DFT results

Q: What does r²SCAN with hybrid band edges give for amorphous Si0.8Mg0.2O1.8 on SiGe (remark: a learned potential made the glass; this method failed its lab check)?
A: The electron injection barrier is 2.839 eV and the hole injection barrier is 4.987 eV.

Task: estimate the r²SCAN+rVV10 with HSE06 band edges result for LaBi(100) [Fm-3m] on top of BaHI(001) [P4/nmm] (remark: this method failed a lab check: a barrier's change between two metals on one substrate).
Answer: Schottky barrier height for electrons 1.35 eV and Schottky barrier height for holes 2.14 eV

Q: What does r²SCAN+rVV10 with HSE06 band edges give for Fd-3m YNi2(100) on P2/c InNbO4(010) (remark: this method failed a lab check: a barrier's change between two metals on one substrate)?
A: The Schottky barrier height for electrons is 1.05 eV and the Schottky barrier height for holes is 3.82 eV.

Q: What does r²SCAN with hybrid band edges give for amorphous La0.7Sc0.3O1.29N0.14 on GaN (remark: a learned potential made the glass; this method failed a lab check: barrier for electrons)?
A: The electron injection barrier is 1.406 eV.

Q: What does r²SCAN with HSE06 band edges give for an Ir contact to Ge(100)?
A: The Schottky barrier height for electrons is 0.75 eV and the Schottky barrier height for holes is -0.10 eV.
When Ir on Ge is measured, the Schottky barrier for electrons is 0.42 eV (300 K, n-type).

Q: What does r²SCAN with HSE06 band edges give for Mo3Si on Si(111) (remark: this method failed its lab check)?
A: The Schottky barrier height for electrons is 0.62 eV and the Schottky barrier height for holes is 0.49 eV.

Task: estimate the r²SCAN+rVV10 with HSE06 band edges result for I4/mcm CuAl2(101) on P3121 GeO2(10-11) (remark: this method failed a lab check: a barrier's change between two metals on one substrate).
Answer: Schottky barrier height for electrons 0.51 eV and Schottky barrier height for holes 4.93 eV

Task: estimate the r²SCAN+rVV10 with HSE06 band edges result for Cu2GeTe3(010) [Imm2] on top of Sb2Se3(100) [Pnma] (remark: this method failed a lab check: a barrier's change between two metals on one substrate).
Answer: Schottky barrier height for electrons 0.15 eV and Schottky barrier height for holes 1.19 eV